compound  space group  theory  formation energy [eV per atom]
silver mercury aluminum sulfide (AgHg$_{2}$AlS$_{4}$)  I-42m  HSE  -0.5
ordered In$_{0.5}$Ga$_{0.5}$As$_{0.75}$Sb$_{0.25}$  P3m1  rev-vdW-DF2  -0.1
cesium mercury indium selenide (CsHg$_{2}$InSe$_{4}$)  I222  PET-MAD-S 1.6+D3(BJ) (machine-learned potential)  -0.7
Ru2CuNi  Pmm2  MACE-MPA-0 (machine-learned potential)  0.1
Sb$_{2}$S$_{2}$Te  R-3m  r2SCAN+D3(BJ)  -0.2
lanthanum platinum copper germanide (La$_{2}$PtCuGe$_{2}$)  P-6m2  HSE  -1.0
VPdSi  P63/mmc  r²SCAN  -0.4
rubidium iridium fluoride (RbIrF$_{6}$)  R-3m  r²SCAN  -2.1
ordered Sn$_{0.4}$Si$_{0.6}$  Imm2  SevenNet-l3i5 (machine-learned potential)  0.2
sodium aluminum tin oxide (NaAlSn$_{2}$O$_{6}$)  R3  GGA-PBEsol  -2.0
Hg5MgSe2Te4  P3m1  r2SCAN+rVV10  -0.3
In3AlAs2Bi2  P3m1  r²SCAN  -0.2